DFT results

r2SCAN gives La2Pt3Ag3 (Amm2, #38) an energy of formation of -0.61 eV per atom.